## CoCuF6Ga in P-31c, no. 163
r2SCAN+U results
magnetic moment per atom: 0.00 μB/atom